{"compound": "the gas-phase dissociative ionization e⁻ + SiMe3(NEt2) → SiMe2(NEt2)⁺ + CH3 + 2 e⁻", "method": "r²SCAN-D4//ωB97X-D3(BJ)", "remark": "not checked against measurements", "thermochemical reaction threshold ΔE(0 K) [eV]": 8.92}
{"compound": "the aqueous oxidation of the Si-Ge bond of Si(GeH3)(OH)2-GeH3 (a cluster model of SiGe) by H2SO5", "system": "3 further explicit waters, etchant at 1 mol/L, its parts already together, one-step oxidation", "method": "LC-ωPBE-D3(BJ)/SMD//B3LYP-D4", "remark": "this method missed its lab check", "Gibbs free energy of the reactant complex relative to the separated reactants at 25 °C [kJ/mol]": 8.6, "product-complex free energy at 25 °C, referenced to the free reactants [kJ/mol]": -474.1}
{"compound": "Cu2O(100) with 5.6 bridging OH per nm² (a model of copper's native oxide)", "system": "reaction O-H* + HfCl4 → O-HfCl3* + HCl at a full inhibitor layer of acetic acid (bound by AcOH + OH* → C2H3O2* + H2O; 5.6 per nm²), less one molecule per cell,, 1.43 nm² cell", "method": "r²SCAN+rVV10", "remark": "not checked against measurements; an unconfirmed saddle", "transition-state energy referenced to the reactants at infinite separation [eV]": -0.49, "activation barrier relative to the adsorbed state [eV]": 1.37, "TS energy on the inhibited surface relative to that on the uninhibited surface, each at its best site [eV]": 0.43}
{"compound": "GaAs", "system": "Ti(i) diffusion, path: the lowest for long-range travel, charge +1", "method": "DFT-PBEsol", "remark": "the same calculation in r2SCAN missed its lab check", "activation volume for migration (positive when the barrier increases with pressure) [Å³]": 14.1, "strain derivative of the migration barrier for biaxial strain in the (001) plane (tensile positive), minimum over orientations [meV/%]": -67, "dE_m/dε for in-plane biaxial strain, (001) plane (ε > 0 in tension, max. over orientations) [meV/%]": -67, "lower limit over orientations of the slope of hopping barrier versus tensile strain, uniaxial loading along [110] [meV/%]": -33, "(∂E_m/∂ε)_max over orientations, uniaxial stress along [110], tension positive [meV/%]": -33}
{"compound": "bare Ru(0001)", "system": "reaction SiMe3(OMe) → C4H11OSi* + H* (by C-H scission; SiMe3(OMe) = methoxytrimethylsilane), 1.01 nm² cell", "method": "optB88-vdW//r²SCAN+rVV10", "remark": "r2SCAN+rVV10 missed its lab check on barriers", "activation barrier relative to the adsorbed state [eV]": 0.51, "transition-state energy referenced to the reactants at infinite separation [eV]": -0.30}
{"compound": "gas-phase reaction CoCp(CO)(OH2) → CoCp(CO) + H2O", "method": "PBE0-D3(BJ)", "remark": "a ground state's spin is unsure", "Co-L bond length in the reactant (L = leaving ligand, bound through O) [Å]": 2.246, "total bond order to the leaving ligand (Wiberg-Mayer analysis)": 0.15, "relaxed force constant (1/compliance constant) of the scissile bond [N/m]": 30, "net Bader charge on the leaving group in the reactant [e]": 0.02, "electronic dissociation energy to unrelaxed fragments [kJ/mol]": 35}
{"compound": "free-standing (001) slab of polar orthorhombic (Pca21) HfO2 with 6 cation layers", "system": "polar axis c, 1×2 cell, with 2 × (OH⁻ added on the positive face and H⁺ added on the negative face), doped with 1 Al for Hf and 1 F for O per 52 Å² cell, dopants in the outermost cation layer at the polarization's negative face", "method": "one-shot HSE06 on r²SCAN+rVV10 orbitals and geometries", "remark": "not checked against measurements", "solution energy (taking up corundum and HF and giving off monoclinic HfO2 and H2O) [eV per Al]": -1.551}
{"compound": "one Cs atom on free-standing graphene with a divacancy whose 4 rim atoms are each terminated by one H", "method": "r²SCAN+rVV10", "remark": "not checked against measurements", "out-of-plane migration barrier through the layer from the landing site [eV]": 8.27}
{"compound": "wurtzite GaN:Zr with 6.25% cation-site substitution and 2.08% of cation sites vacant for charge compensation", "system": "cell and ions relaxed to zero stress, single Ga44Zr3N48 SQS cell", "method": "r²SCAN+rVV10", "remark": "not checked against measurements", "a [Å]": 3.207, "lattice parameter c [Å]": 5.192}
{"compound": "Aurivillius-phase SrBi2Ta2O9", "space_group": "Cmc21, no. 36", "system": "Nb(Bi)", "method": "DD-RSH-CAM", "0–0 transition energy for hole capture starting from charge state +1 [eV]": 4.13, "reorganization energy for hole capture by the q = +1 defect [eV]": 1.53, "average phonon energy ⟨ħω⟩ for hole trapping at a defect of charge +1 [meV]": 64, "classical nonradiative hole-trapping barrier (defect charge +1 before capture) [eV]": 1.11, "emission maximum assuming radiative hole capture by a center of charge +1 [eV]": 2.60, "PL FWHM (300 K, hole capture, initial charge +1) [eV]": 0.80}
{"compound": "amorphous InZnO_x (In/Zn = 1/5)", "system": "O atom (bonded to 1 In and 3 Zn at 1.96 to 2.13 Å) (the lower in coupling of 2 such), undefected host, quenched structure no. 2", "method": "HSE06 on r²SCAN geometries", "remark": "such values missed their lab check; a learned potential made the glass", "nuclear quadrupole coupling constant C_Q of ¹⁷O [MHz]": -2.73}
{"compound": "non-crystalline Ga2O3", "system": "Ga atom (bonded to 6 O at 1.90 to 2.09 Å) (the higher in coupling of 2 such), undefected host, quenched structure no. 1", "method": "LAK on r²SCAN geometries", "remark": "such values missed their lab check; a learned potential made the glass", "⁷¹Ga quadrupolar coupling constant C_Q [MHz]": 7.9}
{"compound": "S substitutional at the Se site of freestanding single-layer GaSe", "method": "rev-vdW-DF2", "remark": "not checked against measurements", "formation energy when neutral (from α-S and solid Se) [eV]": -0.20}
{"compound": "Ni2Al3", "space_group": "P-3m1, no. 164", "system": "Ni lattice sites left vacant at random, concentration 15% on the nickel sublattice, 6.0 per 100 sites overall", "method": "r²SCAN on PBEsol geometries", "estimated relative weight of Al states in the Fermi-level PDOS [%]": 20, "estimated relative weight of Ni states in the Fermi-level PDOS [%]": 80}
{"compound": "the gas-phase dissociative electron attachment e⁻ + FeF(CO)3 → Fe(CO)3⁻ + F", "method": "B2GP-PLYP-D3(BJ)//ωB97X-D3(BJ)", "remark": "not checked against measurements; a ground state's spin is unsure; spin-contaminated", "thermochemical reaction threshold ΔE(0 K) [eV]": 2.42}
{"compound": "dissociation of gas-phase SiFCl2⁺ into SiCl2⁺ and F", "method": "ωB97M-V//ωB97X-D3(BJ)", "remark": "not checked against measurements", "0 K dissociation energy [eV]": 6.05}
{"compound": "the gas-phase dissociative electron attachment e⁻ + V(O)Me2 → VMe2 + O⁻", "method": "CCSD(T)//ωB97X-D3(BJ)", "remark": "not checked against measurements; some of this molecule's thresholds have a large triples correction", "thermochemical reaction threshold ΔE(0 K) [eV]": 5.48}
{"compound": "non-crystalline InGaZnO4 formed by cooling at 3 kelvin per picosecond", "system": "In atom (bonded to 6 O; 3.60 Å from the defect) at interstitial H (charge +1; as a hydroxyl; nearest metals Ga at 2.3 Å, Ga at 2.7 Å, In at 2.8 Å, Zn at 2.9 Å and In at 3.0 Å)", "method": "DFT-r2SCAN", "remark": "not checked against measurements; a learned potential made the glass; includes a lasting rearrangement of the glass; without the cell's charged background, about 0.2 eV higher per unit of positive charge; with the core hole its sign may differ", "In 1s binding energy shift without final-state effects, relative to the In average in the defect-free film [eV]": -0.59, "In 1s binding energy shift in the initial-state approximation, relative to the same atom without the defect [eV]": -0.14}
{"compound": "amorphous InGaO_x (In/Ga = 3/1)", "system": "O atom (neighbours Ga at 1.85 Å (which has 5 O), Ga at 1.92 Å (5 O), In at 2.19 Å (6 O)), undefected host, quenched structure no. 4", "method": "HSE06 ΔSCF on r²SCAN geometries", "remark": "not checked against measurements; a learned potential made the glass", "O 1s binding energy relative to the average for oxygen in the defect-free film [eV]": -0.55}
{"compound": "phosphorus- and nitrogen-doped TiO2 anatase (1 P in place of titanium and 1 N in place of oxygen in 8 formula units)", "system": "relaxed to zero stress, lowest-energy configuration sampled, SG P1", "method": "DFT-PBEsol", "remark": "not checked against measurements", "ω_min of the optical phonons at Γ (24-atom cell, nonanalytic term excluded) [cm-1]": 47, "highest zone-centre optical phonon frequency in the 24-atom cell without LO-TO splitting [cm-1]": 1029}
{"compound": "gaseous SnBr2⁻", "system": "doublet, anion of: tin dibromide", "method": "ωB97X-D3(BJ)", "ZPVE [eV]": 0.029}
{"compound": "gas-phase dissociative ionization e⁻ + SiF2(NHMe) → SiF(NHMe)⁺ + F + 2 e⁻", "method": "PBE0-D3(BJ)//ωB97X-D3(BJ)", "remark": "not checked against measurements", "thermochemical reaction threshold ΔE(0 K) [eV]": 13.41}
{"compound": "the reaction CH2C(O)O* → CHC(O)O* + H* on Mo(321)", "method": "rev-vdW-DF2", "remark": "not checked against measurements", "reaction energy at infinite separation of the adsorbed species [eV]": -0.43}
{"compound": "fluorinated MgO(111), with 13.1 bridging F per nm²", "system": "band of the antisymmetric Mg-F stretch of F bonded to three Mg (mixed with the motion of the slab's own bonds; 15 modes per cell), 0.9 nm² cell", "method": "rev-vdW-DF2", "remark": "such values missed their lab check in r2SCAN+rVV10", "ω_harm (intensity-weighted mean) [cm-1]": 403}
{"compound": "substitutional Si_(1−x)Ge_x (Fd-3m, x = 3.12%, [Ge] = 1.5×10²¹ cm⁻³)", "system": "periodically repeated neutral dopants, lattice constants fixed at the undoped r2SCAN values, no SOC", "method": "LAK on r²SCAN geometries", "remark": "not checked against measurements", "number of delocalized host-band carriers per dopant atom": 0.00}
{"compound": "TiN (100), bare", "system": "reaction [C4H7O]* + MoCl5 → Cl* + [C4H7O]MoCl4* at a full inhibitor layer of butanal (bound by butanal → C4H7O* + ½ H2; 5.6 per nm²), lateral cell area 1.78 nm², under 10 Pa of gas", "method": "transition-state theory on optB88-vdW//r²SCAN+rVV10", "remark": "not checked against measurements; each molecule is taken to wait as the bound ion; from a constrained structure, not a true saddle; the top may be a constrained point on the way into the layer; with estimated vibrations", "log10 of the probability of reaction per gas-surface collision at 400 °C": -7.4}
{"compound": "hexagonal La2O3", "space_group": "P-3m1", "system": "interstitial H, charge 0, spin 1/2, about D3d symmetry, nucleus: O with 4 La at 2.35 to 2.44 Å and 1 H at 2.47 Å, 2.47 Å from the atom with the most spin, mean of 6 alike", "method": "DD-PBE0 on HSE06 geometries", "remark": "this charge is never the stable one", "isotropic ¹⁷O HFCC [MHz]": -11.3, "¹⁷O dipolar hyperfine coupling T (A∥ = a_iso + 2T) [MHz]": -9.67, "¹⁷O NQCC [MHz]": -0.47, "spin density integrated over the atom's Voronoi cell [electrons]": 0.054}
{"compound": "gas-phase reaction NbF5(OMe2) → NbF5 + Me2O", "method": "a collision-limit estimate on PBE0-D3(BJ)", "remark": "not checked against measurements", "log10 of the upper-bound first-order rate constant (s⁻¹) in the high-pressure limit at 200 °C": 8.4, "log10 of the upper-bound first-order rate constant (s⁻¹) in the high-pressure limit at 300 °C": 10.0, "log10 of the upper-bound first-order rate constant (s⁻¹) in the high-pressure limit at 400 °C": 11.1}
{"compound": "antiparallel bilayer of WSi2N4 in AbBcBbA CbBaBbC stacking", "system": "site order: bottom to top, uppercase = anion", "method": "rev-vdW-DF2 with spin-orbit coupling", "remark": "not checked against measurements", "valence band maximum at the Γ point with respect to the top-surface vacuum level [eV]": -5.337, "projected weight of the highest-energy valence band state on layer 1 from the bottom [%]": 50, "projected weight of the highest-energy valence band state on layer 2 from the bottom [%]": 50, "E_CBM(K) − E_vac (top side) [eV]": -3.319, "layer-resolved CBM weight (layer 1, numbered bottom to top) [%]": 50, "layer-resolved CBM weight (layer 2, numbered bottom to top) [%]": 50}
{"compound": "the gas-phase dissociation TaPhF4 → TaF4 + Ph", "method": "ωB97M-V//ωB97X-D3(BJ)", "remark": "not checked against measurements", "ΔE_diss(0 K) [eV]": 3.51}
{"compound": "gas-phase dissociation nPrNH2⁺ → CH3CH2CHNH2⁺ + H", "system": "parent molecule: propylamine", "method": "ωB97M-V//ωB97X-D3(BJ)", "remark": "not checked against measurements", "0 K dissociation energy [eV]": 0.71}
{"compound": "gaseous Fe(CO)5⁺", "system": "doublet, cation of: pentacarbonyliron", "method": "ωB97X-D3(BJ)", "shortest Fe–C bond length (central atom to ligand) [Å]": 1.894, "longest Fe(center)–C(ligand) distance [Å]": 1.940, "minimum bond angle θ(C–Fe–C) [deg]": 89, "max. bond angle C-Fe-C [deg]": 168}